{"compound": "Pd2AuCuSn4", "space_group": "P312", "method": "MACE-MPA-0 (machine-learned potential)", "bulk modulus [GPa]": 81}
{"compound": "orthorhombic CsPbBr3", "system": "under uniaxial strain of -0.8% in the [010] direction", "method": "MGGAC", "computed minimum direct energy gap [eV]": 3.788}